Computed values

PBEsol gives the Si(001) surface with an additional 3 O and 2 Si (configuration 324311) an energy from the start of -2.80 eV.